Calculated properties

## tetragonal iridium(IV) oxide (IrO2) in P42/mnm, Cl trapped at a vacancy of O, 3 Ir and 5 O around Cl, counting O vacancy formation relative to pure O, Cl supplied by HCl with loss of H2
RPBE on rescaled r2SCAN geometries results
remark: not checked against measurements
dissolution energy neglecting zero-point vibrations: 3.92 eV
dissolution energy with r2SCAN zero-point correction: 3.94 eV

## orthorhombic molybdenum hemicarbide (Mo2C) in Pbcn, silicon incorporated on the carbon sublattice
PBEsol on r2SCAN geometries results
remark: not checked against measurements
solution energy of Si relative to bulk Si and diamond: 3.24 eV

## cubic aluminium (Al) in Fm-3m, substitutional beryllium
RPBE on r2SCAN geometries results
remark: not checked against measurements
dissolution energy of Be, referenced to bulk Be: 0.64 eV

## hexagonal Ta5N6 in P63/mcm, calcium incorporated on the tantalum sublattice, energetically preferred site among the inequivalent ones
optB86b-vdW on r2SCAN geometries results
remark: not checked against measurements
Ca impurity formation energy, referenced to bulk Ca and bulk Ta: -0.68 eV

## Pd2Si in P-62m, B trapped at a vacancy of Pd, the lowest of the inequivalent Pd sites, B next to 2 Si and 4 Pd, including the vacancy's formation, B taken from B2H6 with release of H2, removed Pd referred to the pure element
r²SCAN results
remark: not checked against measurements; a site further from the vacancy may bind it more
dissolution energy neglecting zero-point vibrations: 2.74 eV
ZPE-corrected solution energy: 2.38 eV

## orthorhombic nickel monosilicide (NiSi) in Pnma, hafnium incorporated on the silicon sublattice, Δμ_i ≤ 0 and vacancy E_f ≥ 0 as the only bounds on the rich limits, no limits from other compounds
RPBE on r2SCAN geometries results
remark: not checked against measurements
Hf impurity formation energy in the Ni-rich limit, referenced to bulk Hf: -0.21 eV
Hf impurity formation energy in the Si-rich limit, referenced to bulk Hf: 0.72 eV

## tetragonal TiTaN2 in I41/amd, rhodium incorporated on the tantalum sublattice, ordered alloy
PBEsol on r2SCAN geometries results
remark: not checked against measurements
Rh impurity formation energy, referenced to bulk Rh and bulk Ta: 3.69 eV

## interstitial Rh atom in low-density a-SiO2, charge +2, Fermi level at the gap centre, ⟨lowest-energy site⟩ averaged over the simulation cells
HSE06 on r2SCAN geometries results
remark: not checked against measurements; the glass is a bond-switching model
E_sol (ref. free Rh atom): 0.96 eV

## single Ni interstitial in silicon-rich amorphous SiN:H with 13% H content, charge -1, Fermi level at the gap centre, ⟨lowest-energy site⟩ averaged over the simulation cells
r2SCAN+rVV10 on r2SCAN geometries results
remark: not checked against measurements; the glass is a bond-switching model; charge or spin leaves the guest in some cells
dissolution energy relative to bulk Ni: 1.33 eV
E_sol (ref. free Ni atom): -3.52 eV

## orthorhombic molybdenum mononitride (MoN) in Pnma, Cl trapped at a vacancy of Mo, Cl at Mo vacancy, 5 Mo and 6 N neighbours, host N displaced off lattice sites, vacancy formation included, Cl2 gas and elemental Mo references
r²SCAN results
remark: not checked against measurements; the defect's cell may have distorted, which slightly raises its energy
dissolution energy neglecting zero-point vibrations: 4.61 eV
ZPE-corrected solution energy: 4.66 eV

## orthorhombic iridium monosilicide (IrSi) in Pnma, copper incorporated on the silicon sublattice
RPBE on r2SCAN geometries results
remark: not checked against measurements
Cu impurity formation energy, referenced to bulk Cu and bulk Si: 2.49 eV

## cubic rhodium aluminide (RhAl) in Pm-3m, tungsten incorporated on the rhodium sublattice, Δμ_i ≤ 0 and vacancy E_f ≥ 0 as the only bounds on the rich limits, no limits from other compounds
PBEsol on r2SCAN geometries results
remark: not checked against measurements
W impurity formation energy in the Rh-rich limit, referenced to bulk W: 3.04 eV
W impurity formation energy in the Al-rich limit, referenced to bulk W: 1.10 eV

## excess Ru atom in non-crystalline Ge2As3Se5, charge +1, Fermi level at the gap centre, ⟨lowest-energy site⟩ averaged over the simulation cells
PBEsol on r2SCAN geometries results
remark: not checked against measurements; a learned potential made the glass; the guest binds to a flaw of the glass in some cells; the glass settled further in some cells
dissolution energy relative to bulk Ru: 0.17 eV
E_sol (ref. free Ru atom): -7.60 eV

## HfN in Fm-3m, Ar trapped at a vacancy of N, Ar next to 6 Hf and 12 N, including the vacancy's formation, Ar taken from Ar gas, removed N referred to the pure element
r2SCAN+rVV10 on rescaled r2SCAN geometries results
remark: not checked against measurements
dissolution energy neglecting zero-point vibrations: 13.34 eV
dissolution energy with r2SCAN zero-point correction: 13.38 eV

## tetragonal Nb4N3 in I4/mmm, gallium incorporated on the nitrogen sublattice, energetically preferred site among the inequivalent ones
PBEsol on r2SCAN geometries results
remark: not checked against measurements
E_sol(Ga) vs. bulk Ga and N2: 6.49 eV

## hexagonal vanadium(III) nitride (VN) in P-6m2, cadmium incorporated on the nitrogen sublattice
PBEsol on r2SCAN geometries results
remark: not checked against measurements; a structure wasn't relaxed in its final electronic state
E_sol(Cd) vs. bulk Cd and N2: 13.26 eV

## non-crystalline TiSi2O6, one HCl molecule, lowest-energy site in one cell, centered 2.96 Å from the nearest atom of the pristine glass, shortest contact H–O 1.66 Å
r2SCAN+rVV10 results
remark: not checked against measurements; a learned potential made the glass; for the intact gas, which may also react with the glass
solution energy E_sol (gas-phase reference, negative = bound): -0.58 eV
change in zero-point energy on dissolution: 0.05 eV

## hexagonal tantalum disilicide (TaSi2) in P6222, lanthanum incorporated on the silicon sublattice
PBEsol on r2SCAN geometries results
remark: not checked against measurements
La impurity formation energy, referenced to bulk La and bulk Si: 5.03 eV

## cubic iridium (Ir) in Fm-3m, argon interstitial, lowest-energy site, Ar coordinated by 4 Ir, relative to Ar gas
r2SCAN+rVV10 on rescaled r2SCAN geometries results
remark: not checked against measurements; the small cell strains the interstitial, raising its energy
dissolution energy neglecting zero-point vibrations: 15.70 eV
dissolution energy with r2SCAN zero-point correction: 15.77 eV

## tetragonal dititanium nitride (Ti2N) in P42/mnm, niobium incorporated on the titanium sublattice, Δμ_i ≤ 0 and vacancy E_f ≥ 0 as the only bounds on the rich limits, no limits from other compounds
r²SCAN results
remark: not checked against measurements
Nb impurity formation energy in the Ti-rich limit, referenced to bulk Nb: 0.71 eV
Nb impurity formation energy in the N-rich limit, referenced to bulk Nb: -1.50 eV

## excess Hf atom in non-crystalline TaC, largest-void insertion with ionic relaxation, mean of the per-site values
r²SCAN results
remark: not checked against measurements; a learned potential made the glass; the glass settled further at some sites
dissolution energy relative to bulk Hf: -1.89 eV

## TiB2 in P6/mmm, interstitial N, most stable site, N taken from N2 gas
RPBE on rescaled r2SCAN geometries results
remark: not checked against measurements
dissolution energy neglecting zero-point vibrations: 4.89 eV
dissolution energy with r2SCAN zero-point correction: 4.94 eV

## cubic nickel disilicide (NiSi2) in Fm-3m, iron incorporated on the silicon sublattice, Δμ_i ≤ 0 and vacancy E_f ≥ 0 as the only bounds on the rich limits, no limits from other compounds
RPBE on r2SCAN geometries results
remark: not checked against measurements
Fe impurity formation energy in the Ni-rich limit, referenced to bulk Fe: -0.25 eV
Fe impurity formation energy in the Si-rich limit, referenced to bulk Fe: 0.22 eV

## excess Hf atom in non-crystalline MoN, largest-void insertion with ionic relaxation, mean of the per-site values
RPBE on r2SCAN geometries results
remark: not checked against measurements; a learned potential made the glass
dissolution energy relative to bulk Hf: -1.64 eV

## tetragonal niobium trialuminide (NbAl3) in I4/mmm, zirconium incorporated on the niobium sublattice, Δμ_i ≤ 0 and vacancy E_f ≥ 0 as the only bounds on the rich limits, no limits from other compounds
optB86b-vdW on r2SCAN geometries results
remark: not checked against measurements
Zr impurity formation energy in the Nb-rich limit, referenced to bulk Zr: -0.04 eV
Zr impurity formation energy in the Al-rich limit, referenced to bulk Zr: -1.72 eV

## an extra Ta atom in amorphous W50Si20N30, relaxed from the largest voids, mean over sites
RPBE on r2SCAN geometries results
remark: not checked against measurements; a learned potential made the glass; an estimate, as the glass settled further at some sites
dissolution energy relative to bulk Ta: -0.78 eV

## tetragonal titanium trialuminide (TiAl3) in I4/mmm, vanadium incorporated on the aluminum sublattice, lowest of the nonequivalent sites, elemental-reference or zero-vacancy-energy bounds for the rich limits, equilibrium with other compounds disregarded
optB86b-vdW on r2SCAN geometries results
remark: not checked against measurements
V impurity formation energy in the Ti-rich limit, referenced to bulk V: 0.31 eV
V impurity formation energy in the Al-rich limit, referenced to bulk V: 0.84 eV

## tetragonal Ru2Al3 in I4/mmm, gold incorporated on the ruthenium sublattice
RPBE on r2SCAN geometries results
remark: not checked against measurements
Au impurity formation energy, referenced to bulk Au and bulk Ru: 0.69 eV

## an extra Mo atom in amorphous Ge2As3Se5, charge +2, Fermi level at mid-gap, mean over cells' lowest sites
r²SCAN results
remark: not checked against measurements; a learned potential made the glass; the guest binds to a flaw of the glass in some cells
dissolution energy relative to bulk Mo: 1.37 eV
E_sol (ref. free Mo atom): -4.25 eV

## cubic gold dialuminide (AuAl2) in Fm-3m, lithium incorporated on the gold sublattice, Δμ_i ≤ 0 and vacancy E_f ≥ 0 as the only bounds on the rich limits, no limits from other compounds
r²SCAN results
remark: not checked against measurements
Li impurity formation energy in the Au-rich limit, referenced to bulk Li: 2.53 eV
Li impurity formation energy in the Al-rich limit, referenced to bulk Li: 1.08 eV

## amorphous Si40O70 (SiOₓ, x = 1.75), one HF molecule, lowest-energy site in one cell, centered 2.54 Å from the nearest atom of the pristine glass, shortest contact H–O 1.63 Å
rev-vdW-DF2 on r2SCAN+rVV10 geometries results
remark: not checked against measurements; the glass is a bond-switching model
solution energy E_sol (gas-phase reference, negative = bound): -0.42 eV

## cubic molybdenum (Mo) in Im-3m, substitutional yttrium
RPBE on r2SCAN geometries results
remark: not checked against measurements
dissolution energy of Y, referenced to bulk Y: 1.52 eV